DFT results

H2O(ads) → OH(ads) + H(ads) on Mo(110) at an O precoverage of 15.2 nm⁻², cell cross-section 1.12 nm^2 | r²SCAN+rVV10//rev-vdW-DF2 (remark: the same calculation in rev-vdW-DF2 missed its lab check on clean surfaces' barriers; the barrier may be too high, as the path starts above the reactants' lowest state; the surface itself rearranges; the layer rearranges into a higher form than its reference, and a lower one may exist) | transition-state energy referenced to the vapour-phase reactant: 3.37 eV | coverage-induced shift of the transition-state energy from its clean-surface value, both relative to the gas phase: 3.79 eV